Calculated properties

We ran DFT-r2SCAN on H(i) migration in Ta5N6 in P63/mcm, #193 (at the top of the highest barrier on the 3D diffusion pathway, 1 N neighboring H) (remark: the real crystal is probably full of vacancies, unlike this ideal one; rough, from a coarse k-mesh) and found that its trace of the relaxation volume tensor is 4.4 Å³.

We ran DFT-r2SCAN on Ge on In's site next to Mg on In's site in bixbyite In2O3 in Ia-3 (in its lowest form at each charge) (remark: not checked against measurements) and found that its defect relaxation volume for q = 0 is -15.1 Å³, its minimum dE_f/dε over defect orientations for biaxial tensile strain in the (001) plane, charge state 0 is 154 meV/%, its max. slope of formation energy vs. (001) biaxial tensile strain across orientational variants of the defect, charge 0 is 163 meV/%, its dE_f/dε for uniaxial stress ∥ [110] (ε > 0 in tension, q = 0, min. over orientations) is 33 meV/% and its strain sensitivity of the defect formation energy under [110] uniaxial tensile stress, signed maximum over orientations (q = 0) is 78 meV/%.

When a substitutional phosphorus impurity at the carbon site complexed with a substitutional nitrogen impurity at the carbon site in 4H-silicon carbide in P63mc, #186 (most stable geometry for each charge state) is calculated with DFT-HSE06 (remark: not checked against measurements), the defect relaxation volume for q = 0 is 10.5 Å³, the dE_f/dε for biaxial strain in the (001) plane, tension positive, q = 0 is -307 meV/%, the dE_f/dε for uniaxial stress ∥ [100] (ε > 0 in tension, q = 0, min. over orientations) is -138 meV/% and the strain sensitivity of the defect formation energy under [100] uniaxial tensile stress, signed maximum over orientations (q = 0) is -88 meV/%.

When hydrogen at an interstitial site complexed with a substitutional sulfur impurity at the phosphorus site in zincblende gallium phosphide in F-43m, #216 (most stable geometry for each charge state) is calculated with DD-r²SCAN (remark: not checked against measurements), the defect relaxation volume for q = 0 is 6.2 Å³, the dE_f/dε for biaxial strain in the (001) plane, tension positive, q = 0 is -40 meV/%, the dE_f/dε for uniaxial stress ∥ [110] (ε > 0 in tension, q = 0, min. over orientations) is -28 meV/% and the strain sensitivity of the defect formation energy under [110] uniaxial tensile stress, signed maximum over orientations (q = 0) is -11 meV/%.